Calculated properties

crystal; space group; system; functional; remark; result
the gas-phase abstraction ZrCl4 + H → ZrCl3 + HCl; -; -; transition-state theory with Eckart tunneling on ωB97M-V//ωB97X-D3(BJ); not checked against measurements; "log10 of the rate constant in cm³ molecule⁻¹ s⁻¹ (100 °C, high-pressure limit) -15.9; log10 of the rate constant in cm³ molecule⁻¹ s⁻¹ (200 °C, high-pressure limit) -14.6; log10 of the rate constant in cm³ molecule⁻¹ s⁻¹ (300 °C, high-pressure limit) -13.7; log10 of the rate constant in cm³ molecule⁻¹ s⁻¹ (400 °C, high-pressure limit) -13.1"
Hf(MeCp)2Me(OMe) adsorbed on amorphous HfO2 with 6.7 OH per nm²; -; molecular adsorption, coverage 0.42 nm⁻²; HSE06-D3//r2SCAN+rVV10; "not checked against measurements; one small patch, and a learned potential made the glass"; adsorption energy (negative if bound) -1.74 eV
β-Ga2O3; C2/m; Li on Ga's site next to interstitial H, in its lowest form at each charge; HSE06; "the supercell may bias an open shell's anisotropy; not checked against measurements"; "lowest principal value of the elastic dipole (positive if it expands the crystal) (charge +1, Fermi level at the valence band top) -3.2 eV; middle principal value of the elastic dipole (positive if it expands the crystal) (charge +1, Fermi level at the valence band top) 4.1 eV; highest principal value of the elastic dipole (positive if it expands the crystal) (charge +1, Fermi level at the valence band top) 10.5 eV"
4H-SiC; P63mc; interstitial O, 4H polytype, charge -1, spin 1/2, about Cs symmetry, nucleus: C with 4 Si at 1.88 to 1.90 Å, 3.6 Å from the atom with the most spin; HSE06; "this charge is never the stable one; probably depends on the cell's size"; "isotropic ¹³C hyperfine coupling a 32.5 MHz; axial ¹³C hyperfine coupling b (A∥ = a + 2b) 0.32 MHz; net spin on the atom (in its Voronoi cell) 0.007 electrons; net s spin on the atom (in its PAW sphere) 0.004 electrons; net p spin on the atom (in its PAW sphere) 0.001 electrons"